Relaxed structures from a DFT study of interstitial H at the Sb core of the 30° Shockley partial in GaSb (F-43m)

They can include metastable forms and reference structures, such as a clean host or a free molecule. Learned potentials proposed many of the starting structures, and made any amorphous part.

The defect in the dipole's cell (Ga288HSb288, charge -1), relaxed in r2SCAN:
577
Lattice="23.1983 -21.2788 1.0439 21.9976 21.2788 -0.9209 0 0 17.3492" pbc="T T T"
Sb 13.537 10.207 -0.391
Ga 31.078 11.066 -0.315
Sb 18.611 6.634 -0.194
Sb 26.133 6.622 -0.164
Ga 21.118 7.509 -0.161
Ga 28.627 7.503 -0.224
Sb 21.09 10.165 -0.177
Sb 28.595 10.154 -0.229
Ga 23.595 11.044 -0.173
Ga 16.057 11.071 -0.249
Sb 16.082 13.731 -0.223
Ga 26.095 14.585 -0.167
Sb 23.714 3.082 -0.073
Ga 18.686 3.979 -0.113
Ga 26.205 3.969 -0.104
Ga 10.741 4.068 -0.101
Sb 23.596 13.7 -0.136
Ga 18.603 14.602 -0.147
Sb 26.122 17.239 -0.088
Sb 18.665 17.258 -0.06
Ga 21.186 18.155 -0.032
Sb 21.343 -0.452 0.082
Ga 16.458 0.449 0.079
Ga 23.831 0.429 0.056
Sb 19.006 -3.99 0.235
Sb 14.023 -0.504 0.177
Ga 14.044 -3.157 0.314
Ga 29.068 -3.096 0.262
Sb 34.23 -3.876 0.43
Ga 11.612 -6.823 0.504
Ga 34.214 -6.563 0.53
Sb 11.629 -4.212 0.515
Sb 9.082 -7.583 0.639
Ga 6.61 -3.135 0.774
Ga 36.777 -3.037 0.925
Sb 6.649 -0.465 0.933
Ga 4.215 0.477 1.038
Sb 44.6 -0.458 1.173
Ga 42.124 0.445 1.24
Sb 4.555 3.116 1.279
Ga 7.127 3.947 1.29
H 9.943 4.282 1.274
Sb 36.936 -0.391 1.402
Sb 7.212 6.62 1.439
Ga 37.317 4.056 1.617
Ga 9.745 7.515 1.632
Sb 37.358 6.694 1.654
Ga 12.258 11.1 1.748
Sb 34.833 3.22 1.822
Ga 32.364 7.564 1.795
Sb 32.345 10.202 1.824
Sb 12.529 2.962 1.865
Sb 14.819 6.614 1.857
Sb 29.89 6.634 1.935
Sb 17.318 10.173 1.932
Ga 27.345 11.038 1.949
Sb 10.398 -0.656 2.02
Ga 14.956 3.946 2.036
Ga 29.95 3.979 2.003
Sb 22.379 6.623 2.017
Ga 17.325 7.511 1.956
Ga 24.879 7.503 2.006
Sb 24.847 10.157 1.992
Ga 19.831 11.051 1.989
Sb 19.845 13.71 2.026
Sb 27.338 13.688 1.982
Ga 22.355 14.595 2.044
Sb 32.521 -0.436 2.13
Sb 19.955 3.09 2.085
Sb 27.466 3.087 2.067
Ga 22.452 3.969 2.086
Sb 22.405 17.251 2.131
Ga 24.912 18.149 2.109
Sb 25.135 -0.456 2.215
Ga 27.625 0.434 2.169
Ga 22.763 -17.269 2.337
Sb 17.617 -0.454 2.305
Ga 12.808 0.398 2.338
Ga 20.102 0.441 2.255
Sb 20.26 -18.168 2.374
Sb 22.839 -14.613 2.419
Ga 25.353 -13.732 2.423
Ga 22.835 -6.643 2.438
Sb 22.773 -3.989 2.374
Ga 17.758 -3.105 2.406
Ga 25.276 -3.108 2.375
Ga 17.853 -13.709 2.489
Sb 17.857 -11.06 2.518
Sb 25.375 -11.072 2.462
Ga 20.356 -10.178 2.468
Ga 27.893 -10.193 2.506
Sb 20.333 -7.525 2.457
Sb 27.881 -7.532 2.487
Ga 15.32 -6.665 2.541
Sb 15.279 -4.016 2.496
Sb 30.354 -3.978 2.475
Ga 32.865 -3.054 2.527
Ga 30.395 -6.637 2.569
Ga 10.347 -3.245 2.62
Sb 32.941 -11.084 2.678
Ga 12.853 -10.22 2.66
Sb 12.838 -7.579 2.695
Sb 35.482 -7.498 2.736
Ga 34.812 0.707 2.656
Ga 7.833 -6.712 2.827
Sb 7.853 -4.071 2.885
Ga 38.014 -6.652 2.979
Ga 8.124 0.457 2.981
Sb 38.068 -3.991 3.067
Ga 40.617 -3.127 3.163
Sb 3.052 -0.463 3.211
Ga 0.58 0.453 3.279
Sb 40.891 -0.472 3.394
Ga 38.424 0.393 3.498
Sb 8.463 3.073 3.462
Sb 38.538 3.085 3.728
Sb 11.006 6.539 3.836
Ga 36.114 7.56 3.843
Ga 11.068 3.83 3.873
Sb 13.521 10.169 3.942
Ga 33.626 4.171 3.982
Sb 33.593 6.777 3.976
Ga 13.515 7.484 3.99
Ga 31.098 11.053 4.02
Sb 18.607 6.628 4.143
Ga 28.638 7.516 4.11
Sb 28.602 10.166 4.107
Ga 16.04 11.055 4.086
Sb 16.062 13.723 4.119
Sb 16.222 3.083 4.233
Sb 31.209 3.091 4.156
Ga 26.209 3.969 4.233
Sb 26.145 6.624 4.171
Ga 21.114 7.508 4.178
Sb 21.093 10.165 4.159
Ga 23.599 11.049 4.165
Sb 23.61 13.706 4.199
Ga 18.586 14.594 4.197
Ga 26.114 14.594 4.168
Sb 26.164 17.253 4.244
Ga 31.278 0.409 4.309
Sb 23.72 3.086 4.266
Ga 18.714 3.972 4.257
Sb 18.641 17.252 4.292
Ga 21.16 18.149 4.313
Sb 21.4 -0.453 4.408
Sb 28.808 -0.455 4.393
Ga 23.884 0.435 4.379
Sb 23.995 -18.163 4.499
Ga 26.518 -17.269 4.499
Ga 21.513 -3.104 4.535
Ga 16.317 0.435 4.458
Ga 19.021 -17.273 4.563
Sb 19.087 -14.615 4.638
Sb 26.61 -14.611 4.591
Ga 21.588 -13.726 4.596
Ga 29.147 -13.745 4.637
Sb 21.603 -11.069 4.633
Ga 24.111 -10.187 4.627
Sb 24.092 -7.53 4.615
Ga 26.603 -6.653 4.64
Ga 19.08 -6.646 4.629
Sb 19.023 -3.994 4.572
Sb 26.546 -3.997 4.567
Ga 29.051 -3.1 4.607
Sb 13.831 -0.523 4.605
Sb 29.166 -11.074 4.685
Ga 16.61 -10.183 4.7
Sb 16.588 -7.536 4.696
Ga 14.03 -3.158 4.679
Sb 14.123 -11.086 4.794
Ga 31.687 -10.172 4.816
Sb 31.699 -7.496 4.765
Sb 34.248 -3.879 4.765
Ga 11.551 -6.651 4.851
Ga 34.222 -6.565 4.864
Sb 11.53 -3.983 4.867
Sb 9.078 -7.579 4.978
Ga 6.676 -3.14 5.099
Ga 36.818 -3.081 5.241
Sb 6.927 -0.476 5.2
Ga 34.901 0.7 5.169
Ga 4.426 0.452 5.324
Sb 44.51 -0.461 5.545
Ga 42.033 0.447 5.628
Sb 4.609 3.11 5.6
Ga 7.167 3.965 5.636
Sb 37.184 -0.463 5.684
Sb 7.203 6.633 5.773
Ga 37.342 4.061 5.911
Sb 37.367 6.698 5.988
Ga 9.744 7.472 5.972
Sb 34.874 3.199 6.07
Ga 12.259 11.09 6.08
Sb 12.337 3.015 6.207
Sb 14.802 6.61 6.201
Ga 32.357 7.573 6.18
Sb 32.344 10.208 6.184
Ga 14.857 3.941 6.329
Ga 29.94 3.984 6.304
Sb 29.884 6.638 6.274
Ga 17.321 7.499 6.293
Ga 24.882 7.503 6.339
Sb 17.31 10.163 6.265
Sb 24.847 10.155 6.329
Ga 19.827 11.042 6.324
Ga 27.345 11.032 6.289
Sb 27.332 13.681 6.326
Sb 32.75 -0.378 6.41
Sb 19.978 3.088 6.439
Sb 27.459 3.088 6.41
Ga 22.469 3.971 6.434
Sb 22.383 6.624 6.353
Sb 19.848 13.701 6.357
Ga 22.358 14.592 6.375
Ga 24.923 18.156 6.428
Sb 22.415 17.249 6.455
Sb 17.661 -0.461 6.589
Sb 25.099 -0.459 6.583
Ga 20.137 0.437 6.558
Ga 27.576 0.435 6.552
Sb 20.245 -18.167 6.717
Ga 22.753 -17.267 6.678
Sb 22.769 -3.99 6.719
Ga 17.767 -3.112 6.736
Ga 25.27 -3.11 6.716
Sb 22.835 -14.611 6.756
Ga 17.858 -13.704 6.821
Ga 25.35 -13.722 6.758
Sb 25.375 -11.063 6.798
Ga 20.356 -10.176 6.808
Ga 27.896 -10.187 6.841
Sb 20.329 -7.523 6.802
Sb 27.892 -7.523 6.821
Ga 22.831 -6.644 6.779
Sb 15.291 -4.03 6.833
Sb 30.377 -3.955 6.806
Ga 32.893 -3.015 6.848
Ga 12.592 0.421 6.795
Sb 17.858 -11.056 6.861
Ga 15.33 -6.677 6.875
Ga 30.409 -6.62 6.902
Sb 32.95 -11.116 7.001
Ga 12.854 -10.223 6.962
Sb 12.843 -7.585 6.962
Sb 35.474 -7.506 7.075
Ga 10.315 -3.258 7.146
Ga 7.825 -6.724 7.17
Ga 38.003 -6.654 7.329
Sb 7.824 -4.085 7.257
Sb 38.045 -3.989 7.434
Ga 40.588 -3.118 7.513
Sb 3.109 -0.453 7.466
Ga 7.948 0.48 7.49
Ga 0.633 0.454 7.552
Sb 10.301 -0.667 7.761
Sb 40.765 -0.455 7.789
Ga 38.28 0.482 7.937
Sb 8.406 3.093 7.854
Sb 38.505 3.142 8.077
Sb 10.988 6.57 8.21
Ga 36.113 7.566 8.178
Ga 10.996 3.88 8.299
Ga 33.644 4.008 8.294
Sb 33.629 6.665 8.302
Ga 13.512 7.492 8.338
Sb 13.518 10.173 8.281
Sb 28.597 10.154 8.446
Ga 16.043 11.047 8.423
Ga 31.08 11.064 8.36
Sb 16.171 3.086 8.538
Sb 31.179 3.121 8.482
Sb 18.607 6.634 8.481
Sb 26.135 6.622 8.511
Ga 21.117 7.508 8.514
Ga 28.629 7.503 8.452
Sb 21.089 10.164 8.497
Ga 23.595 11.044 8.502
Sb 16.071 13.713 8.451
Sb 23.596 13.701 8.538
Ga 18.594 14.591 8.526
Ga 26.096 14.586 8.507
Ga 31.408 0.478 8.552
Sb 23.719 3.082 8.616
Ga 18.674 3.98 8.573
Ga 26.209 3.97 8.578
Sb 18.659 17.25 8.614
Sb 26.124 17.241 8.583
Ga 21.181 18.15 8.64
Sb 28.915 -0.444 8.689
Ga 23.835 0.429 8.736
Sb 24.014 -18.162 8.82
Ga 26.541 -17.269 8.82
Sb 21.348 -0.454 8.767
Ga 16.468 0.448 8.758
Ga 19.01 -17.268 8.903
Sb 26.608 -14.611 8.92
Ga 21.585 -13.724 8.934
Sb 19.009 -3.99 8.919
Sb 26.558 -3.988 8.9
Ga 21.502 -3.105 8.878
Ga 29.066 -3.092 8.935
Sb 14.024 -0.48 8.865
Sb 19.082 -14.612 8.976
Ga 29.139 -13.744 8.982
Sb 21.607 -11.067 8.969
Sb 29.164 -11.074 9.02
Ga 16.598 -10.187 9.043
Ga 24.113 -10.182 8.964
Sb 16.572 -7.536 9.046
Sb 24.1 -7.526 8.95
Ga 19.066 -6.644 8.972
Ga 26.612 -6.646 8.972
Ga 14.042 -3.142 9
Sb 14.1 -11.064 9.133
Ga 31.69 -10.192 9.142
Sb 31.695 -7.509 9.097
Sb 34.229 -3.88 9.104
Ga 11.616 -6.825 9.18
Ga 34.213 -6.568 9.203
Sb 11.632 -4.213 9.193
Sb 9.085 -7.585 9.313
Ga 6.613 -3.13 9.443
Ga 36.775 -3.039 9.599
Sb 6.653 -0.453 9.598
Ga 4.215 0.478 9.707
Sb 44.594 -0.462 9.843
Ga 42.12 0.443 9.911
Sb 4.564 3.121 9.954
Ga 7.128 3.985 10.014
Sb 36.936 -0.393 10.076
Sb 7.182 6.649 10.131
Ga 37.317 4.055 10.291
Sb 37.358 6.693 10.328
Ga 9.723 7.492 10.34
Ga 12.258 11.092 10.422
Sb 34.833 3.219 10.497
Sb 14.809 6.63 10.541
Ga 32.366 7.565 10.471
Sb 32.346 10.204 10.5
Sb 12.342 3.053 10.576
Sb 29.892 6.635 10.61
Ga 17.327 7.511 10.633
Sb 17.312 10.171 10.608
Ga 27.344 11.035 10.623
Sb 10.366 -0.672 10.688
Sb 27.473 3.087 10.745
Ga 14.855 3.968 10.666
Ga 29.955 3.979 10.68
Sb 22.378 6.622 10.691
Ga 24.879 7.502 10.68
Sb 24.845 10.155 10.667
Ga 19.827 11.048 10.663
Sb 19.841 13.707 10.699
Sb 27.335 13.685 10.656
Ga 22.352 14.592 10.718
Sb 32.522 -0.436 10.803
Ga 27.628 0.434 10.845
Sb 19.934 3.091 10.77
Ga 22.439 3.968 10.766
Sb 22.401 17.249 10.803
Ga 24.907 18.147 10.778
Sb 25.139 -0.458 10.892
Ga 20.096 0.442 10.934
Sb 20.253 -18.169 11.04
Ga 22.751 -17.267 10.995
Sb 17.608 -0.445 10.992
Ga 12.733 0.445 10.976
Sb 22.836 -14.612 11.088
Ga 25.349 -13.726 11.094
Sb 25.372 -11.068 11.132
Ga 20.357 -10.179 11.143
Sb 20.335 -7.527 11.133
Ga 22.837 -6.645 11.113
Sb 22.777 -3.991 11.051
Sb 30.354 -3.975 11.144
Ga 17.754 -3.098 11.086
Ga 25.279 -3.11 11.05
Ga 17.854 -13.712 11.163
Sb 17.86 -11.064 11.195
Ga 27.888 -10.188 11.176
Sb 27.88 -7.528 11.157
Ga 15.316 -6.651 11.223
Ga 30.394 -6.634 11.233
Sb 15.269 -3.994 11.185
Ga 32.865 -3.053 11.199
Sb 32.943 -11.101 11.346
Ga 12.854 -10.218 11.336
Ga 10.34 -3.26 11.298
Ga 34.812 0.706 11.331
Sb 12.838 -7.576 11.374
Sb 35.479 -7.505 11.408
Ga 7.83 -6.718 11.498
Sb 7.845 -4.079 11.555
Ga 38.012 -6.657 11.652
Sb 38.067 -3.995 11.741
Ga 8.101 0.46 11.662
Ga 40.616 -3.129 11.836
Sb 3.044 -0.465 11.878
Ga 0.573 0.45 11.946
Sb 40.891 -0.474 12.067
Ga 38.425 0.393 12.171
Sb 8.42 3.077 12.177
Sb 38.539 3.085 12.401
Sb 10.99 6.567 12.546
Ga 36.116 7.56 12.518
Sb 13.518 10.176 12.622
Ga 10.995 3.866 12.711
Ga 33.629 4.171 12.658
Sb 33.594 6.778 12.652
Ga 13.51 7.493 12.683
Ga 31.098 11.056 12.694
Sb 31.214 3.091 12.832
Sb 18.602 6.628 12.819
Sb 26.145 6.624 12.845
Ga 28.639 7.517 12.785
Sb 21.088 10.161 12.833
Sb 28.602 10.167 12.782
Ga 23.594 11.044 12.839
Ga 16.04 11.057 12.765
Sb 16.062 13.725 12.794
Ga 26.107 14.587 12.842
Sb 16.114 3.099 12.9
Sb 23.72 3.085 12.937
Ga 18.64 3.97 12.919
Ga 26.209 3.969 12.906
Ga 21.112 7.503 12.851
Sb 23.604 13.701 12.873
Ga 18.586 14.594 12.872
Sb 26.152 17.244 12.916
Ga 31.281 0.409 12.984
Sb 18.641 17.253 12.966
Ga 21.161 18.149 12.987
Sb 21.398 -0.453 13.083
Sb 28.811 -0.456 13.067
Ga 23.883 0.434 13.053
Ga 16.281 0.454 13.13
Sb 23.969 -18.163 13.155
Ga 19.021 -17.274 13.234
Ga 26.479 -17.259 13.152
Sb 19.023 -3.993 13.246
Sb 26.548 -3.999 13.242
Ga 21.514 -3.105 13.209
Sb 19.088 -14.617 13.311
Sb 26.595 -14.604 13.265
Ga 21.588 -13.727 13.27
Ga 29.124 -13.723 13.336
Sb 21.605 -11.07 13.307
Ga 24.112 -10.187 13.303
Sb 24.094 -7.531 13.29
Ga 26.605 -6.654 13.315
Ga 19.081 -6.645 13.303
Ga 14.002 -3.093 13.348
Ga 29.054 -3.101 13.28
Sb 13.77 -0.438 13.279
Sb 29.157 -11.057 13.358
Ga 16.611 -10.184 13.373
Sb 16.589 -7.536 13.368
Sb 31.697 -7.485 13.426
Sb 34.25 -3.877 13.437
Sb 14.124 -11.086 13.469
Ga 31.678 -10.156 13.474
Ga 11.55 -6.643 13.527
Ga 34.223 -6.562 13.535
Sb 11.521 -3.973 13.55
Sb 9.076 -7.575 13.652
Ga 6.662 -3.16 13.767
Ga 34.902 0.701 13.844
Ga 36.82 -3.079 13.915
Sb 6.902 -0.504 13.864
Ga 4.409 0.446 13.993
Sb 44.511 -0.461 14.219
Ga 42.034 0.446 14.301
Sb 4.522 3.109 14.25
Ga 7.04 3.971 14.288
Sb 37.186 -0.461 14.358
Sb 7.191 6.64 14.448
Ga 37.347 4.06 14.587
Ga 9.719 7.552 14.639
Sb 34.878 3.199 14.746
Sb 37.368 6.697 14.662
Ga 12.259 11.105 14.758
Sb 14.81 6.613 14.88
Sb 29.884 6.639 14.949
Ga 32.357 7.575 14.855
Sb 17.312 10.167 14.943
Sb 32.343 10.211 14.859
Ga 14.771 3.939 15.043
Ga 29.941 3.984 14.977
Sb 22.381 6.623 15.026
Ga 17.325 7.503 14.97
Ga 24.881 7.501 15.012
Sb 24.845 10.154 15.003
Ga 19.828 11.044 14.999
Ga 27.343 11.032 14.963
Sb 19.848 13.703 15.032
Sb 27.33 13.681 15.001
Ga 22.358 14.592 15.05
Sb 32.752 -0.378 15.085
Sb 12.194 3.111 15.106
Sb 19.956 3.09 15.088
Sb 27.46 3.087 15.082
Ga 22.454 3.969 15.093
Sb 22.414 17.25 15.131
Ga 24.921 18.154 15.105
Ga 20.123 0.44 15.224
Ga 27.577 0.433 15.226
Ga 22.749 -17.267 15.349
Sb 17.643 -0.454 15.252
Sb 25.1 -0.46 15.256
Sb 20.243 -18.167 15.39
Sb 22.831 -14.611 15.432
Ga 25.344 -13.722 15.439
Sb 22.771 -3.992 15.392
Ga 17.759 -3.106 15.403
Ga 25.272 -3.111 15.39
Ga 17.861 -13.707 15.495
Sb 17.86 -11.058 15.533
Sb 25.375 -11.063 15.474
Ga 20.358 -10.178 15.483
Ga 27.894 -10.182 15.522
Sb 20.332 -7.525 15.475
Sb 27.892 -7.519 15.498
Ga 15.325 -6.667 15.537
Ga 22.833 -6.645 15.455
Sb 15.28 -4.016 15.484
Sb 30.379 -3.955 15.479
Ga 32.895 -3.015 15.523
Ga 12.551 0.485 15.513
Ga 12.853 -10.222 15.636
Sb 12.841 -7.582 15.636
Ga 30.41 -6.62 15.574
Sb 32.934 -11.06 15.664
Sb 35.476 -7.494 15.749
Ga 7.822 -6.721 15.845
Ga 10.305 -3.239 15.829
Sb 7.818 -4.084 15.932
Ga 38.006 -6.646 16.004
Sb 38.048 -3.983 16.109
Sb 3.108 -0.457 16.144
Ga 7.897 0.46 16.148
Ga 40.592 -3.115 16.188
Ga 0.634 0.453 16.228
Sb 10.275 -0.651 16.45
Sb 8.287 3.062 16.411
Sb 40.769 -0.452 16.465
Ga 38.283 0.483 16.612
Sb 38.511 3.142 16.755
Sb 11.012 6.702 16.821
Ga 36.113 7.565 16.852
Ga 33.644 4.008 16.968
Sb 33.629 6.665 16.976
Ga 13.536 7.537 17.001
Ga 31.408 0.477 17.227
Sb 16.191 3.089 17.206
Sb 31.178 3.12 17.156
Sb 28.915 -0.446 17.364
Sb 23.999 -18.163 17.497
Ga 26.518 -17.271 17.504
Ga 21.499 -3.104 17.547
Ga 19.018 -17.269 17.583
Sb 26.608 -14.613 17.597
Ga 21.586 -13.726 17.612
Sb 21.608 -11.068 17.646
Ga 24.116 -10.184 17.642
Sb 24.101 -7.527 17.627
Ga 19.065 -6.644 17.642
Sb 26.558 -3.988 17.576
Sb 19.083 -14.612 17.653
Ga 29.141 -13.747 17.666
Sb 29.164 -11.075 17.698
Ga 16.598 -10.186 17.711
Sb 16.571 -7.535 17.708
Ga 26.613 -6.646 17.651
Sb 14.1 -11.065 17.806
Ga 31.685 -10.175 17.826
Sb 31.693 -7.497 17.775
